dication [Cr(H₃SiO₄)(H₂O)₅]²⁺ in water, octahedral, quartet, ligand bound by 1 O, protonated at O ×3; ligand, in any protonation state: silicate / ωB97M-V/SMD//B3LYP-D4 with 12 explicit outer waters / net IAO charge on the outer-sphere waters 0.76 e
triply charged cation [Al(CH₄N₂O)(H₂O)₅]³⁺ in water, octahedral, singlet, ligand bound by 1 carbonyl O; ligand, in any protonation state: urea / ωB97M-V/SMD//B3LYP-D4 with 12 explicit outer waters / net IAO charge on the outer-sphere waters 0.87 e
[MoO₃(H₃SiO₄)₂(H₂O)]2− in water, octahedral, singlet, ligand bound by 2 O, protonated at O ×6; ligand, in any protonation state: silicate / ωB97M-V/SMD//B3LYP-D4 with 12 explicit outer waters / net IAO charge on the outer-sphere waters -0.14 e
[Au(NO₃)(H₂O)](aq), linear, singlet, ligand bound by 1 O; ligand, in any protonation state: nitrate / ωB97M-V/SMD//B3LYP-D4 with 12 explicit outer waters / net IAO charge on the outer-sphere waters 0.14 e
aqueous [Sr(NH3)(OH)(H2O)5]⁺, pentagonal bipyramidal, singlet / ωB97M-V/SMD//B3LYP-D4 with 12 explicit outer waters / net IAO charge on the outer-sphere waters 0.17 e
dication [Fe(C₅HF₆O₂)(H₂O)₄]²⁺ in water, octahedral, sextet, ligand bound by 2 carbonyl O; ligand, in any protonation state: hexafluoroacetylacetonate / ωB97M-V/SMD//B3LYP-D4 with 12 explicit outer waters / net IAO charge on the outer-sphere waters 0.74 e
[Zn(H₃SiO₄)₂(H₂O)₃](aq), trigonal bipyramidal, singlet, ligand bound by 2 O, protonated at O ×6; ligand, in any protonation state: silicate / ωB97M-V/SMD//B3LYP-D4 with 12 explicit outer waters / net IAO charge on the outer-sphere waters 0.20 e
dication [Hg(NH₃)₅]²⁺ in water, trigonal bipyramidal, singlet / ωB97M-V/SMD//B3LYP-D4 with 12 explicit outer waters / net IAO charge on the outer-sphere waters 0.22 e
[Hg(SO₄)(H₂O)₅](aq), octahedral, singlet, ligand bound by 1 sulfuryl O; ligand, in any protonation state: sulfate / ωB97M-V/SMD//B3LYP-D4 with 12 explicit outer waters / net IAO charge on the outer-sphere waters 0.09 e
[Cu(SO₄)(OH)]2− in water, linear, singlet, ligand bound by 1 sulfuryl O; ligand, in any protonation state: sulfate / ωB97M-V/SMD//B3LYP-D4 with 12 explicit outer waters / net IAO charge on the outer-sphere waters -0.56 e
[ReO₃(HO₂)(H₂O₂)(H₂O)](aq), octahedral, singlet, ligand bound by 1 O and 1 OH, protonated at O ×2 and coordinated O; ligand, in any protonation state: peroxide / ωB97M-V/SMD//B3LYP-D4 with 12 explicit outer waters / net IAO charge on the outer-sphere waters 0.29 e
aqueous [Cu(C4H4O5)(H2O)5], octahedral, doublet, ligand bound by 1 carboxyl O, protonated at alcohol O; ligand, in any protonation state: L-malate / ωB97M-V/SMD//B3LYP-D4 with 12 explicit outer waters / net IAO charge on the outer-sphere waters 0.00 e